{"formula": "B diffusion in fcc Rh along the Σ3 (111) symmetric tilt grain boundary with tilt axis [1-10]", "xc": "RPBE", "remark": "the same calculation in r2SCAN missed its lab check", "boron interstitial migration energy in the [1-10] direction [eV]": 1.59, "boron interstitial migration energy in the [11-2] direction [eV]": 1.59}